- Cd₂ZnSSe₂ in P3m1, #156: PET-MAD-S 1.6 (machine-learned potential) lowest q = 0 optical phonon frequency ν_opt (minus sign if imaginary) -29.36 cm^-1
- CaSO₄ in I4₁/amd, #141: PET-OMAD-S (machine-learned potential) C44 40.85 GPa, Poisson's ratio (Voigt–Reuss–Hill average) 0.309, longitudinal acoustic velocity (polycrystalline average) 6.248 km s⁻¹, transverse elastic wave velocity in the polycrystal 3.284 km s⁻¹, elastic Debye temperature θD 473.8 K; vs observed: CaSO4 (anhydrite, Cmcm): Poisson's ratio = 0.27 (isotropic polycrystalline average), longitudinal speed of sound = 5.64 km/s (isotropic polycrystalline average), transverse speed of sound = 3.47 km/s (polycrystal, pore-free evaporite rock, mean value)